Task: estimate the r²SCAN result for Nb<sub>4</sub>Co intermetallic (#72) (fixed Zr<sub>4</sub>Co cell).
Answer: density of states within about 0.2 eV of the Fermi level 1.335 states/eV per atom

Q: What does r²SCAN give for Y4HfRh5 (P4/mmm) (+1% uniaxial strain along [001])?
A: The lattice constant a is 3.328 Å, the lattice constant c is 17.58 Å, the density is 8.943 g/cm³, the mean distance to the nearest neighbour is 2.890 Å, the shortest distance from Hf to its first shell of neighbours is 2.795 Å and the longest distance from Hf to its first shell of neighbours is 2.795 Å.